crystal; symmetry; system; theory; remark; result; experiment
Hf5TaC4; P-3m1; -; PBEsol; -; volume 14.5 Å³ per atom; -
rhombohedral SrCN2; R-3m; on the lattice of CaCN2; PBEsol; without LO-TO splitting; top optical phonon 2167 cm⁻¹; -
hexagonal TiC; P6_3/mmc; -; MACE-MPA-0 (machine-learned potential); -; energy of formation -0.63 eV per atom; TiC (NaCl type, Fm-3m): formation enthalpy -183.8 kJ/mol
tetragonal Nd2CuS4; I4/mmm; -; PBEsol; -; volume 20.1 Å³ per atom; -
NbW3Se4Te4; P3m1; -; r2SCAN+rVV10; -; density of states within about 0.4 eV of the Fermi level 0.228 states/eV per atom; -
FeCoPtNi; Pm; -0.75% uniaxial strain along [100]; EAM (force field); -; volume 11.8 Å³ per atom; -
Ruddlesden-Popper Sr2TiO4; I4/mmm; -; SCAN; -; computed smallest direct gap 2.624 eV; -
hexagonal ZnLa2P2Te; P-6m2; +1.5% biaxial strain in the (0001) plane; PET-MAD-S 1.6 (machine-learned potential); -; volume 34.4 Å³ per atom; -